Calculated properties

DFT-r2SCAN predicts that orthorhombic diantimony triselenide in Pnma, orthorhombic has an onset of strong absorption (10 per μm) of 1.476 eV, a reflectance at 589 nm of 49.53 %, a refractive index at 589 nm of 5.140, an extinction coefficient at 589 nm of 1.743, a refractive index at 193 nm of 1.098 and an extinction coefficient at 193 nm of 1.739. When Sb2Se3 (Pnma) is measured, the refractive index is 4.05 (at 1550 nm, crystalline state, ellipsometry).